IrAgBi2O8 (P2/m), Se on the Bi site, 1 in 4 / r2SCAN / substitution energy 2.20 eV
(1 0 0) BaCoO3 surface (Cmcm), 5.7 Å film / PBEsol+DMFT / long-time d-shell moment in the paramagnet (maximum over sites) 2.543 Bohr magnetons / max. instantaneous d moment 2.744 Bohr magnetons
V3Co (Pm-3n) / GAM / N(E) within ~0.4 eV of E_F 1.108 states/eV per atom
AlB3P3As (Pm), neutral vacant B site (next to 4 P), 32-atom cell, from the pure elements / LDA (remark: doubtful: it includes the strain energy of another functional's geometry) / formation energy 2.17 eV